First-principles data

We ran GGA-PBE on Sn$_3$SeTe$_2$ (P$\bar{3}$m1) (with the lattice vectors of Pb$_3$SeTe$_2$) and found that its mean nearest-neighbour distance is 3.203 Å and its mean Sn-site bond distance (CN = 6) is 3.226 Å.

When SnTe (Fm-3m) (on the lattice of GeTe) is calculated with GGA-PBE, the mean nearest-neighbour distance is 3.008 Å and the mean Sn-site bond distance (CN = 6) is 3.008 Å.

We ran GGA-PBEsol on TbTe$_2$ (P4/nmm) ((001) plane strained biaxially by +2.25%, remaining dimensions unchanged) and found that its mean nearest-neighbour distance is 3.164 Å, its minimum first-shell coordination distance d$_{min}$ of Te is 3.152 Å and its longest Te bond length in the first coordination shell is 3.316 Å.

We ran GGA-PBEsol on L12 ScAl$_3$ (Pm$\bar{3}$m) (with the lattice vectors of ScGa$_3$) and found that its mean nearest-neighbour distance is 2.861 Å and its mean Al-site bond distance (CN = 12) is 2.861 Å.

We ran GGA-PBEsol on LuFe6Ge3Si3 (P-6m2) (+2.4% uniaxial strain along [0001], other dimensions held) and found that its mean nearest-neighbour distance is 2.468 Å, its minimum first-shell coordination distance d$_{min}$ of Lu is 2.754 Å and its longest Lu bond length in the first coordination shell is 3.156 Å.

We ran GGA-PBE on tetragonal PbTiO3 (P4mm) (+3.6% uniaxial strain along [001], other dimensions held) and found that its mean nearest-neighbour distance is 1.991 Å, its minimum first-shell coordination distance d$_{min}$ of Ti is 1.737 Å and its longest Ti bond length in the first coordination shell is 1.737 Å.

We ran GGA-PBEsol on WPtNi (Imm2) (+3.6% shear deformation between [001] and [100]) and found that its mean nearest-neighbour distance is 2.614 Å, its minimum first-shell coordination distance d$_{min}$ of Pt is 2.618 Å and its longest Pt bond length in the first coordination shell is 2.715 Å.

We ran LDA on Zn$_2$SnGeO$_6$ (R3) ((0001) plane strained biaxially by +2.4%, remaining dimensions unchanged) and found that its mean nearest-neighbour distance is 1.957 Å, its minimum first-shell coordination distance d$_{min}$ of Ge is 1.898 Å and its longest Ge bond length in the first coordination shell is 1.974 Å.

When Ga$_3$P$_2$As (P3m1) (with the lattice vectors of In$_3$P$_2$As) is calculated with GGA-PBE, the mean nearest-neighbour distance is 2.583 Å and the mean Ga-site bond distance (CN = 4) is 2.613 Å.

We ran GGA-PBE on cubic SrSnO$_3$ (Pm$\bar{3}$m) (remark: doubtful) and found that its mean nearest-neighbour distance is 2.226 Å and its mean Sn-site bond distance (CN = 6) is 2.056 Å.

We ran GGA-PBEsol on 15R-SiC (R3m) (+2.25% shear deformation between [0001] and [11$\bar{2}$0]) and found that its mean nearest-neighbour distance is 1.880 Å, its minimum first-shell coordination distance d$_{min}$ of Si is 1.879 Å and its longest Si bond length in the first coordination shell is 1.895 Å.

We ran GGA-PBEsol on W$_2$AlN$_3$ (C2/m) (with the lattice vectors of W$_2$VN$_3$) and found that its mean nearest-neighbour distance is 2.045 Å and its mean Al-site bond distance (CN = 6) is 2.009 Å.